{"formula": "Zr2TiC2", "sg": "Immm, no. 71", "xc": "r²SCAN", "volume [A^3/atom]": 14}
{"formula": "ZnHgBe2S4", "sg": "Cm, no. 8", "xc": "r²SCAN", "volume [A^3/atom]": 18}
{"formula": "TaW7", "sg": "P4/mmm", "case": "-1% biaxial strain in the (100) plane", "xc": "PBEsol", "volume [A^3/atom]": 16}
{"formula": "AgRu7", "sg": "Fm-3m", "xc": "vdW-DF", "volume [A^3/atom]": 15}
{"formula": "ZnAgSeH", "sg": "R-3m, no. 166", "xc": "HSE06", "volume [A^3/atom]": 17}
{"formula": "Au2AlGaSe4", "sg": "I-4", "xc": "r²SCAN", "volume [A^3/atom]": 24}
{"formula": "C14H20MnN2S10", "sg": "P-1, no. 2", "xc": "rVV10", "volume [A^3/atom]": 13}
{"formula": "In5AgAuPd5", "sg": "Cm, no. 8", "xc": "PBEsol", "volume [A^3/atom]": 20}
{"formula": "Mg2Ag3PdAl4", "sg": "P1", "case": "+0.8% uniaxial strain along [100]", "xc": "r²SCAN", "volume [A^3/atom]": 17}
{"formula": "La2CaO4", "sg": "Fd-3m, no. 227", "xc": "CAM-B3LYP", "volume [A^3/atom]": 19}
{"formula": "SrHOF", "sg": "P6_3mc, no. 186", "xc": "PET-OMat-S (machine-learned potential)", "volume [A^3/atom]": 14}
{"formula": "GeBi2Sb2Se7", "sg": "P3m1", "xc": "LDA", "volume [A^3/atom]": 25}